Calculated properties

Crystal  Case  Theory  Remark  Result
O vacancy in monoclinic HfO2(010) stack with TiN(001) electrodes and 3.7 extra O per nm²  interface #1, 4.7 Å from the electrode's outermost atomic layer, in the monoclinic phase of HfO2, CN = 3 (Hf), 9.4×10¹³/cm²  r²SCAN  one site in one model  defect-to-electrode electron transfer (Bader charge analysis) 1.08; nearest Hf-Hf distance spanning the vacancy 3.52 angstrom
perovskite BaTiO3 with 1 Sn for Ti in 8 formula units  stress-free, space group R3m  PBEsol  not checked against measurements  lowest zone-centre optical mode frequency (40-atom cell, LO–TO splitting neglected) 96 cm-1; maximum zone-center optical frequency ω_max for the 40-atom cell excluding LO-TO splitting 768 cm-1
amorphous indium gallium zinc oxide with an atomic ratio of In:Ga:Zn = 5:1:6  O atom (bonded to 2 In, 1 Ga and 1 Zn; 3.97 Å from the defect) at interstitial H (charge +1; as a hydroxyl; nearest metals Zn at 2.4 Å, Zn at 2.6 Å, In at 2.7 Å, In at 2.9 Å and Zn at 3.0 Å)  LAK on r2SCAN geometries  such values missed their lab check; a learned potential made the glass  ¹⁷O quadrupole coupling C_Q (eQV_zz/h) -2.06 MHz
SiCH3* → CH3* + Si* on Mo(110) precovered with 12.5 C/nm²  surface cell area 1.12 nm²  harmonic transition-state theory on RPBE//rev-vdW-DF2  the surface itself rearranges; the layer rearranges into a lower form than its reference; an adsorbed state may be short-lived; the layer has a lower arrangement that the search missed; the barrier may be too high, as the path starts above the reactants' lowest state; counts from the reactant's rearranged layer; the top may be too high, as its layer is in a higher form than the reactant's; may include a further rebuilding of the surface; the barrier may be too low, as DFT didn't follow the whole path  log10 of the site-normalized backward rate constant in s⁻¹ at unit coverages, 300 °C -10.0
hydroxylated m-HfO2(-111) with 2.3 terminal and 2.3 bridging OH groups per nm²  loss peak (mostly the bend of OH bonded to two Hf) in the infrared difference spectrum (after less before, reacting groups only, field normal to the surface, 20 cm-1 line width) of the step O-H* + HfI4 → O-HfI3* + HI, cell area 1.3 nm²  r2SCAN+rVV10  such values missed their lab check in r2SCAN+rVV10; the product may have lower forms  harmonic vibrational frequency 1087 cm-1
bare Ru(0001)  HfCl4 adsorbed on a full inhibitor layer of butanoic acid (bound by nPrCOOH → C4H7O2* + ½ H2; 6.3 per nm²), 1.57 nm² cell  r2SCAN+rVV10  not checked against measurements  adsorption energy of the intact molecule, negative when bound -0.34 eV
Cu2O(100) with a bridging OH density of 5.6 nm⁻², as a model of the native oxide on Cu  reaction Ru(chd)(CO)3 → Ru(chd)(CO)2* + CO (Ru(chd)(CO)3 = tricarbonyl(1,3-cyclohexadiene)ruthenium), A = 1.43 nm², P = 10 Pa  transition-state theory on rev-vdW-DF2//r2SCAN+rVV10  this method missed its lab check on sticking probabilities  Arrhenius activation energy at 250 °C, relative to the adsorbed state 1.22 eV; log10(k/s⁻¹) from the adsorbed state at 250 °C 0.3; log10 k_r (reverse reaction, k_r in s⁻¹) at 250 °C 10.0; log10 of the reactive sticking probability at 250 °C -12.7
reaction Co(tmeda)Cl* + AlH(CH3)2Cl* → Co(tmeda)(CH3)Cl* + AlH(CH3)Cl* on Al/Co-terminated CoAl(110)  tmeda: tetramethylethylenediamine  RPBE//rev-vdW-DF2  only an estimate, as no saddle converged  activation barrier with respect to the separately adsorbed reactants 1.60 eV
short-circuited Cu(111)/wurtzite Al0.75Y0.25N(0001)/Cu(111) capacitor  8 cation planes thick, ordered alloy with zigzag chains of the rarer cation, fcc Cu strained to fit the film, abrupt single-domain model, at the interface that the polarization points toward  r2SCAN+rVV10  not checked against measurements  distance between the film's outermost cation plane and the first electrode plane 2.39 angstrom; first-layer buckling of the electrode 0.51 angstrom; total Bader charge in the interface-side half of the electrode slab -4.51 e/nm²; mean Bader charge on the outermost nitrogen atoms of the film -2.27 e; z(outermost N) − z(outermost cations) in the film (z pointing outward) -0.31 angstrom
extra Al in BPSG doped at 3 B and 2 P per 14 Si  q = +3 e, Fermi level in mid-gap, arithmetic mean over the global-minimum sites of the cells  r2SCAN+rVV10 on r2SCAN geometries  not checked against measurements; the glass is a bond-switching model  solution energy with bulk aluminum as the reference state 2.38 eV; insertion energy relative to an isolated Al atom -1.36 eV
bare W(110)  TaCl5 adsorbed on a full inhibitor layer of (dimethylamino)trimethylsilane (bound by SiMe3(NMe2) → SiC5H14N* + ½ H2; 2.0 per nm²), less one molecule per cell,, 1.48 nm² cell, gas at 10 Pa  transition-state theory on optB88-vdW//r2SCAN+rVV10  not checked against measurements; with estimated vibrations  log10 of the equilibrium fractional coverage of the molecular (non-dissociated) precursor state at 400 °C, ignoring its reactions 0.0
the aqueous conversion of [Cu(C2H8N2)(H2O)3]²⁺ (square pyramidal, doublet, ligand bound by 2 amine N) to [Cu(C2H8N2)(H2O)4]²⁺ (octahedral, doublet, ligand bound by 2 amine N)  balanced by liquid water; ligand, in any protonation state: ethylenediamine  PBE0-D3(BJ)/SMD//B3LYP-D4 with no outer waters  not checked against measurements  standard ΔG at 25 °C 5.2 kJ mol⁻¹